Computed values

When the C-Y pair (C_O–Y_Al) in corundum (Al₂O₃) (charge +3, spin 1/2, about C1 symmetry, nucleus: O with 4 Al at 1.84 to 1.96 Å, 2.52 Å from the atom with the most spin) is calculated with HSE06, the isotropic ¹⁷O hyperfine coupling a is -15.0 MHz, the axial ¹⁷O hyperfine coupling b (A∥ = a + 2b) is -6.12 MHz, the net spin on the atom (in its Voronoi cell) is 0.035 electrons, the net s spin on the atom (in its PAW sphere) is 0.002 electrons and the net p spin on the atom (in its PAW sphere) is 0.027 electrons.

When Al on Zr's site next to Cl on O's site in monoclinic ZrO2 in P21/c (charge +1, spin 1/2, on the O site with 3 Zr at a mean 2.09 Å, about C1 symmetry, nucleus: O with 1 Al at 1.97 Å and 3 Zr at 2.18 to 2.60 Å, 2.65 Å from the atom with the most spin) is calculated with HSE06 (remark: this charge is never the stable one), the isotropic ¹⁷O hyperfine coupling a is -9.34 MHz, the axial ¹⁷O hyperfine coupling b (A∥ = a + 2b) is -8.26 MHz, the net spin on the atom (in its Voronoi cell) is 0.046 electrons, the net s spin on the atom (in its PAW sphere) is 0.002 electrons and the net p spin on the atom (in its PAW sphere) is 0.042 electrons.

We ran HSE06 on W incorporated on the Hf sublattice in o-HfO₂ in No. 29 (charge +1, spin 1/2, about C1 symmetry, nucleus: O with 1 W at 1.93 Å and 2 Hf at 2.21 to 2.22 Å, 1.93 Å from the atom with the most spin) (remark: the electron may be partly the host's own) and found that its isotropic ¹⁷O hyperfine coupling a is -0.35 MHz, its axial ¹⁷O hyperfine coupling b (A∥ = a + 2b) is -9.64 MHz, its quadrupole coupling eQVzz/h of ¹⁷O is 4.19 MHz, its field-gradient asymmetry η is 0.27, its net spin on the atom (in its Voronoi cell) is 0.061 electrons and its net p spin on the atom (in its PAW sphere) is 0.028 electrons.

When Al on Ga's site next to Zn on Ga's site in beta-Ga2O3 in C2/m (charge +1, spin 1, on the Ga site with 4 O at a mean 1.84 Å and the Ga site with 6 O at a mean 2.00 Å, about C1 symmetry, nucleus: O with 1 Ga at 1.92 Å, 1 Al at 1.97 Å and 1 Zn at 2.02 Å, with the most spin) is calculated with PBEsol on HSE06 geometries, the isotropic ¹⁷O hyperfine coupling a is -17.1 MHz, the axial ¹⁷O hyperfine coupling b (A∥ = a + 2b) is -40.6 MHz, the quadrupole coupling eQVzz/h of ¹⁷O is -5.38 MHz and the net spin on the atom (in its Voronoi cell) is 0.525 electrons.

We ran PBEsol on HSE06 geometries on Sb on Hf's site in HfZrO4 in Pc (polar orthorhombic phase, Hf and Zr in alternate (001) planes, charge 0, spin 1/2, about C1 symmetry, nucleus: O with 2 Zr at 2.11 to 2.23 Å, 1 Hf at 2.19 Å and 1 Sb at 2.33 Å, 2.33 Å from the atom with the most spin) (remark: this charge is never the stable one) and found that its isotropic ¹⁷O hyperfine coupling a is -38.6 MHz, its axial ¹⁷O hyperfine coupling b (A∥ = a + 2b) is -13.1 MHz, its quadrupole coupling eQVzz/h of ¹⁷O is -2.24 MHz and its net spin on the atom (in its Voronoi cell) is 0.094 electrons.